Simulation summary

r²SCAN gives Li2LaY2Ga [P4/mmm, #123] an atomic volume of 25.9 Å3/atom.
r²SCAN gives NaTa2CN2 [P-3m1, #164] an atomic volume of 11.6 Å3/atom.
HSE06+D3 predicts that GeSbS [Pnna, #52] has an atomic volume of 26.4 Å3/atom.
r²SCAN gives Zr2N [P-3m1, #164] an atomic volume of 16.4 Å3/atom.